Calculated properties

r2SCAN run on non-crystalline Ga-Zn oxide of metal composition Ga:Zn = 1:5, O atom (bonded to 4 Zn; 2.92 Å from the defect) (the lower in shift of 2 such) at an O vacancy holding one H (charge +1; as H on metal; the missing O was bonded to 5 Zn; nearest metals Zn at 1.9 Å, Zn at 2.3 Å, Zn at 2.3 Å, Zn at 2.4 Å and Zn at 2.7 Å) (remark: not checked against measurements; a learned potential made the glass; without the cell's charged background, about 0.2 eV higher per unit of positive charge; with the core hole its sign may differ) finished: O 1s binding energy shift in the initial-state approximation, relative to the O mean in the pristine film = 0.09 eV, initial-state ΔBE(O 1s) vs. the same atom without the defect = 0.19 eV
r2SCAN+rVV10 run on Mg-Si co-doped wurtzite GaN with 8.33% Mg and 8.33% Si on the cation sites, (0001) film at +2% biaxial strain, one quasi-random Ga40Mg4Si4N48 cell, lowest unconstrained path found for polarization reversal in 48 formula units (remark: not checked against measurements) finished: ferroelectric switching energy barrier = 97.6 meV per formula unit
G0W0@ωB97X-D3(BJ)//ωB97X-D3(BJ) run on gaseous BMe(OiPr), name: isopropoxo(methyl)boron (remark: not checked against measurements) finished: binding energy of occupied level 13, counted from the highest, with levels of like energy grouped = 15.9 eV, binding energy of occupied level 14, counted from the highest, with levels of like energy grouped = 18.0 eV, binding energy of occupied level 15, counted from the highest, with levels of like energy grouped = 20.1 eV, binding energy of occupied level 16, counted from the highest, with levels of like energy grouped = 22.7 eV, binding energy of occupied level 17, counted from the highest, with levels of like energy grouped = 25.2 eV, binding energy of occupied level 18, counted from the highest, with levels of like energy grouped = 31.8 eV
PBEsol on HSE06 geometries run on cubic Y2O3 (Ia-3), Ge on Y's site next to interstitial H, charge -1, spin 1/2, on the Y site with 6 O at a mean 2.28 Å, about C1 symmetry, nucleus: O with 1 Ge at 1.93 Å and 3 Y at 2.24 to 2.41 Å, 1.93 Å from the atom with the most spin (remark: this charge is never the stable one) finished: ¹⁷O hyperfine coupling (A_xx + A_yy + A_zz)/3 = 0.02 MHz, anisotropic part b of the ¹⁷O hyperfine interaction (A∥ = a_iso + 2b) = -7.84 MHz, ¹⁷O quadrupole coupling constant = -2.57 MHz, net spin within the atom's Voronoi cell = 0.055 electrons